DFT results

Compound, Space group, System, Theory, "κ-weighted median phonon MFP (MLIP, BTE, 300 K) [nm]"
alpha-As2Te3, C2/m, temperature: 300, Boltzmann equation in PET-MAD (on a structure that the potential relaxed and DFT didn't), 11.5
BaAl2Te4, P4/nbm, temperature: 300, Boltzmann equation in PET-MAD (on a structure that the potential relaxed and DFT didn't), 19.9